First-principles data

We ran optB88-vdW//rev-vdW-DF2 on the reaction 4 Ti(CH3)Cl3(g) + Al(CH3)3(g) -> TiAl(s) + 3 TiCl4(g) + 7 CH3(g), per formula unit of TiAl (remark: this method missed its lab check, putting depositions too far uphill) and found that its electronic energy of reaction is 11.72 eV, its free energy of reaction, ΔGr, at 200 °C and a partial pressure of 1 bar for each gas is 8.21 eV, its free energy of reaction, ΔGr, at 300 °C and a partial pressure of 1 bar for each gas is 7.59 eV and its free energy of reaction, ΔGr, at 400 °C and a partial pressure of 1 bar for each gas is 6.98 eV.
We ran rev-vdW-DF2 on the band of the rock of CH3 bonded to Si (mixed with the antisymmetric Si-C stretch of CH3 bonded to Si; the 4th highest in wavenumber of 4 such; one mode per cell) at the reacting site after the step O-H* + SiMe3Cl → O-SiMe2Cl* + CH4 on α-cristobalite SiO2(101) with 4.9 single silanols per nm² (1.6 nm² cell) (remark: not checked against measurements; the product may have lower forms) and found that its IR intensity per cell with the field normal to the surface is 1.6 km/mol.
When Ni(CH3C(O)CHC(CH2)O)(acac) adsorbed on Al-terminated NiAl(100) (acac: acetylacetonate) is calculated with optB88-vdW//rev-vdW-DF2 (remark: the same calculation in rev-vdW-DF2 missed its lab check; some starts fell apart, so it may be short-lived), the ΔE_form (ref. Ni(s), CH4(g), H2O(g), H2(g)) is 3.89 eV.
We ran HISS on the complex formed by the hydrogen interstitial and magnesium substituting for silicon (H_i–Mg_Si) in 4H-SiC in P63mc (on the quasi-cubic site of Si, net spin 1 μB at charge 0 and 0 μB at charge -1) (remark: such barriers missed their lab check, and real ones can be far lower) and found that its hole capture barrier from Marcus theory (initial charge state -1) is 0.11 eV.
We ran B3LYP-D4/C-PCM on the second transition state of Ti-O bond breaking during aqueous etching of TiO2 with HF (modeled by the TiF3-OTi(OH)3 cluster) (3 further explicit waters, etchant at 1 mol/L, a path on which the metal first binds the new group; at this point: H transfer) and found that its interatomic distance r(Ti-O) for the bond to the departing group is 2.039 angstrom and its absolute value of the imaginary frequency is 730 1/cm.
When Ir adatom on graphene, biaxial tensile strain ε = 1.5%, single-adatom limit is calculated with r2SCAN+rVV10, the shortest interatomic distance to C at the top of the lowest hopping barrier is 2.02 angstrom, the zTS − z_top(clean) for the lowest-barrier hop is 1.94 angstrom, the Bader charge at the transition state for the most favourable hop is 0.15 e and the abs(μ_spin) on the adatom (Hirshfeld, easiest-hop saddle) is 0.84 μ_B.
We ran r²SCAN on an O atom (bonded to 2 In, 1 Ga and 1 Zn; 3.33 Å from the defect) at an O vacancy holding one H (charge -1; as H on metal; the missing O was bonded to 1 In and 2 Ga; nearest metals In at 1.8 Å, Ga at 1.8 Å, Ga at 2.4 Å, Zn at 2.8 Å and In at 2.9 Å) in non-crystalline In–Ga–Zn oxide with [In]:[Ga]:[Zn] = 2:3:1 (remark: not checked against measurements; a learned potential made the glass; metals trap two of the electrons, and in HSE06 such forms are almost never as stable as charge +1; without the cell's charged background, about 0.2 eV higher per unit of positive charge; with the core hole its sign may differ) and found that its initial-state O 1s binding energy relative to the average for oxygen in the defect-free film is 0.27 eV and its O 1s BE shift (initial state only, same atom, defective minus pristine) is 0.00 eV.
When N on O's site next to Zr on La's site in hexagonal La2O3 in P-3m1 (charge +1, spin 1/2, on the O site with 6 La at a mean 2.73 Å, about C1 symmetry, nucleus: La with 6 O at 2.36 to 2.76 Å and 1 N at 2.81 Å, 2.81 Å from the atom with the most spin) is calculated with DD-PBE0 on HSE06 geometries (remark: this charge is never the stable one; the isotropic part lacks core polarization), the isotropic part of the ¹³⁹La hyperfine tensor is 17.0 MHz and the b(¹³⁹La) (A∥ = a_iso + 2b) is 14.1 MHz.
When the reaction C2H5* + H* → C2H6(g) (recombinative desorption) at two neighbouring top atoms (N-C2H5 and N-H) on otherwise H-terminated GaN(000-1) (H on three top atoms in four, 1.05 nm² cell) is calculated with HSE06-D3(BJ)//r2SCAN+rVV10 (remark: not checked against measurements; its electronic state is in doubt), the ΔE_rxn (adsorbed products, before desorption) is 3.87 eV and the E_des of the gaseous product is 0.33 eV.
We ran r²SCAN on a Zn atom (bonded to 3 O; to 4 O without the defect; 2.71 Å from the defect) at an O vacancy (charge +2; the missing O was bonded to 1 Ga and 3 Zn; nearest metals Ga at 2.0 Å, Zn at 2.1 Å, Zn at 2.6 Å, Zn at 2.7 Å and Ga at 3.2 Å) in amorphous Ga-Zn oxide (Ga:Zn = 1:5) (remark: such values missed their lab check; a learned potential made the glass) and found that its ⁶⁷Zn quadrupole coupling constant (C_Q) is 46.1 MHz and its electric field gradient asymmetry parameter is 0.23.
We ran HISS on C on Si's site near the interface of nitrided SiO2 on the polar faces of 4H-SiC (1.9 Å into the amorphous SiO2 from interface 2, the C face, (000-1), of 4H-SiC against nitrided SiO2, at a site bonded to 4 O) (remark: one site in one model; the same calculation in HSE06 missed its lab check) and found that its position of the +2/+1 charge transition level relative to the valence-band maximum of 4H-SiC is 0.35 eV and its position of the +1/0 charge transition level relative to the valence-band maximum of 4H-SiC is 1.01 eV.
We ran ωB97M-V//ωB97X-D3(BJ) on gaseous Hf(OMe)4(py) (name: tetramethoxo(pyridine)hafnium) and found that its C 2p AO contribution to the excess-electron MO (optimized anion) is 71 %, its N 2p AO contribution to the excess-electron MO (optimized anion) is 22 % and its root-mean-square (RMS) radius of the orbital occupied by the extra electron in the geometry-optimized anion is 2.1 angstrom.
We ran r2SCAN with HSE06 band edges on Si on O's site in beta-Ga2O3 in C2/m (on the 4i site with 3 Ga neighbours at a mean 1.87 Å, with the pure elements as reservoirs) (remark: a lower state may be missing; an unsure finite-size correction; not checked against measurements) and found that its ΔHf (EF = E_VBM + Eg/2) is 2.74 eV and its equilibrium charge state for a mid-gap Fermi level is 4 e.
We ran LAK ΔSCF on r2SCAN geometries on an O atom (neighbours Ga at 1.79 Å (which has 3 O), Zn at 1.92 Å (4 O), In at 2.22 Å (6 O); 2.28 Å from the defect) at an O vacancy holding one H (charge +1; as H on metal; the missing O was bonded to 1 In, 1 Ga and 1 Zn; nearest metals Ga at 1.9 Å, In at 2.1 Å, Zn at 2.2 Å, Ga at 3.5 Å and Zn at 3.6 Å) in non-crystalline In–Ga–Zn oxide with [In]:[Ga]:[Zn] = 1:4:1 (remark: not checked against measurements; a learned potential made the glass; without the cell's charged background, about 0.2 eV higher per unit of positive charge) and found that its EB(O 1s) − ⟨EB(O 1s, defect-free film)⟩ is -0.55 eV.
We ran r2SCAN+rVV10//rev-vdW-DF2 on silicon-assisted abstraction MoF5* + Si* → MoF4* + SiF* on Mo(110) precovered with 10.7 Si per nm² (1.12 nm² cell) (remark: the same calculation in rev-vdW-DF2 missed its lab check on clean surfaces' barriers; a ligand has nearly left the adsorbed molecule; an adsorbed state may be short-lived; the surface itself rearranges; the path may rise further; only an estimate, as no saddle converged) and found that its activation energy relative to the separately adsorbed reactants is 1.56 eV.
When a Zn atom (bonded to 4 O; 3.88 Å from the defect) at interstitial H (charge +1; as a hydroxyl; nearest metals Zn at 2.2 Å, Zn at 2.6 Å, Ga at 2.7 Å, Ga at 2.8 Å and In at 2.9 Å) in non-crystalline In–Ga–Zn oxide with [In]:[Ga]:[Zn] = 1:2:1 is calculated with LAK on r2SCAN geometries (remark: such values missed their lab check; a learned potential made the glass), the ⁶⁷Zn quadrupole coupling constant (C_Q) is 17.7 MHz.
We ran LDA on Nd/Al co-doped CaTiO3 perovskite (4 Nd replacing Ca and 4 Al replacing Ti per 8 f.u.) (one quasi-random cell, stress-free, space group P1, pseudocubic axes a ≤ b ≤ c) (remark: not checked against measurements; the perovskite cell's tilts and polarity may come from its cation order; includes local shifts around the defects) and found that its site-averaged Ti polar displacement δa is 0.003 angstrom, its site-averaged Ti polar displacement δb is 0.024 angstrom and its mean Ti polar displacement ⟨uc⟩ is 0.012 angstrom.
When Al on Zn's site next to a vacancy of Ga in InGaZnO4 in P2/m (with its cations ordered, net spin 1 μB at charge +1 and 0 μB at charge 0) is calculated with HISS (remark: one charge is never the lowest (negative U); this method missed its lab check), the ε(1+/0) − Ev is 2.18 eV and the Ec − ε(1+/0) is 1.87 eV.
When the complex formed by tungsten substituting for hafnium and sulfur substituting for oxygen (WHf–SO) in monoclinic HfO2 in P21/c (charge -1, spin 3/2, on the O site with 3 Hf at a mean 2.08 Å, about C1 symmetry, nucleus: W with 5 O at 2.02 to 2.20 Å and 1 S at 2.29 Å, part of the defect and with the most spin) is calculated with r2SCAN on HSE06 geometries, the local spin population from Voronoi analysis is 2.134 electrons.
When a C atom (bonded to O and W, and to N of the surface; one of 3 alike) of intact adsorbed W(CO)6 on beta-Si3N4 (0001) (clean surface) (coverage 0.67 per nm²) is calculated with PBEsol ΔSCF on r2SCAN+rVV10 geometries (remark: its lab check passed, but had no case like this; the surface is metastable, as it has a lower form; less sure, as electrons probably drifted into a level that the hole pulls down), the C 1s BE (vs. E_vac of the adsorbate-free surface, one-point calibration to experiment) is 290.99 eV.
When indium and yttrium co-doped zinc blende AlN, 12.5 at.% In and 12.5 at.% Y on the cation sublattice (stress-free, one quasi-random Al36In6Y6N48 cell) is calculated with r2SCAN+rVV10 (remark: not checked against measurements), the cell length a is 4.547 angstrom.
When brittle cleavage parallel to the (0001) crystallographic plane of Co1 O2 Pt1 in R-3m (delafossite structure, cut between atomic planes 2.00 Å apart, with O outermost on one side and Pt on the other) is calculated with r²SCAN (remark: r2SCAN probably overstates the clean faces' magnetism), the energy per unit area to pull the two half-crystals rigidly apart by 1.05 Å is 3.552 J m-2, the energy per unit area to pull the two half-crystals rigidly apart by 1.4 Å is 4.115 J m-2, the energy per unit area to pull the two half-crystals rigidly apart by 1.9 Å is 4.482 J m-2, the energy per unit area to pull the two half-crystals rigidly apart by 2.6 Å is 4.747 J m-2 and the energy per unit area to pull the two half-crystals rigidly apart by 3.6 Å is 4.834 J m-2.
We ran r2SCAN+rVV10 on the band of the antisymmetric Ge-Cl stretch of Cl bonded to Ge (2 modes per cell) at the reacting site after the step GeCl4(g) → GeCl3* + Cl* (at two bonded surface atoms (bare Si and bare Si)) on (110)-oriented silicon with hydrogen surface termination outside the reaction site (1.3 nm² cell) (remark: the product may have lower forms) and found that its average length of the stretching bonds is 2.162 angstrom and its Cartesian harmonic force constant k coupling the two atoms along their bond is 12.3 eV/Å².
We ran a collision-limit estimate on r2SCAN-D4//PBE0-D3(BJ) with Lindemann falloff on the gas-phase reaction cyclo[C(CH2CH3)(SiCl3)CHCHCHCH] → cyclo[C(SiCl3)CHCHCHCH] + C2H5 (remark: not checked against measurements) and found that its log k upper limit (base 10, k in s⁻¹) at 300 °C and 100 Pa N2 is -2.5.
We ran RPBE on rescaled rev-vdW-DF2 geometries on As_Ta defect at a depth of 3.3 Å in N-terminated ε-TaN(10-11) (remark: the same calculation in rev-vdW-DF2 missed its lab check on pure metals) and found that its energy change on replacing one tantalum atom with arsenic drawn from gaseous AsH3 less 3/2 H2, the removed atom going to solid tantalum is 3.93 eV.
When a regular silicon–oxygen bond near the interface of SiO2 on the polar faces of GaN (1.3 Å into the amorphous SiO2 from interface 1, the Ga face, (0001), of GaN against SiO2, total charge 0, reaction: among the atoms of Si-O + HCl, a step that breaks O-H and forms O-H) is calculated with r²SCAN (remark: one path at one site in one model; a more direct path may be much lower; not checked against measurements), the Ea,fwd is 1.06 eV and the activation energy for the reverse reaction, Ea,r is 1.26 eV.
When SiCl3OCH(CH3)2* → SiCl2OCH(CH3)2* + Cl* on Si/Ti-terminated Ti5Si3(0001) is calculated with RPBE//rev-vdW-DF2 (remark: not checked against measurements; the program warned about an electronic state), the ΔrE for separately adsorbed species is -2.13 eV.
When AlH3(N(CH3)3) on RhAl(110) (Al/Rh termination) pre-covered by 3.0 CH2CHCH2 per nm² (1.01 nm² cell) is calculated with rev-vdW-DF2, the minimum adsorbate–surface Al–Rh distance is 2.50 angstrom, the shortest bond from adsorbate Al to surface Al is 2.72 angstrom, the minimum adsorbate–surface H–Rh distance is 1.69 angstrom, the aluminum–nitrogen bond length in the adsorbate is 2.09 angstrom, the length of the longest C-N bond within the adsorbed species is 1.49 angstrom and the length of the longest Al-H bond within the adsorbed species is 1.84 angstrom.
We ran BEEF-vdW on rev-vdW-DF2 geometries on an ordered monolayer of the thiol C6HF5S (R-SH → RS* + ½ H2, R = pentafluorophenyl) on (0001) face of bare ruthenium (remark: not checked against measurements; a small difference, which magnifies errors; at one density or more, a ring has leant over, and binds through its carbons) and found that its incremental reaction energy per added molecule (2.65 → 3.17 nm⁻², negative if exothermic) is -2.8 eV and its incremental reaction energy per added molecule (3.17 → 3.97 nm⁻², negative if exothermic) is -2.7 eV.
When interstitial hydrogen in amorphous indium titanium oxide (In:Ti = 5:1) (mean over samples) is calculated with DD-PBE0 (remark: a learned potential made the glass; the activation energy is too high, to judge by measurements on In-Ga-Zn oxides), the macroscopic migration barrier, highest saddle on the easiest long-range path minus deepest-site energy, q = +1 is 1.37 eV.
We ran r2SCAN ΔSCF on C on N's site next to interstitial H in h-BN in P63/mmc (at the measured lattice, charge 0, atom: N with 3 B at 1.44 to 1.45 Å, 2.5 Å from the defect) (remark: such values missed their lab check) and found that its N 1s core-level shift relative to the perfect crystal is -0.11 eV, its initial-state contribution to the N 1s core-level shift relative to the perfect crystal is -0.11 eV and its core-hole screening component of the nitrogen 1s XPS chemical shift vs. the defect-free crystal is 0.00 eV.
When Hf/C co-substituted wurtzite Al0.75Sc0.25N (2.08% of cation sites Hf, 2.08% of anion sites C) (stress-free, one quasi-random Al35Sc12HfCN47 cell, lowest unconstrained path found for polarization reversal in 48 formula units) is calculated with HSE06 on r2SCAN+rVV10 geometries, the calculated bandgap (at the transition state) is 3.80 eV.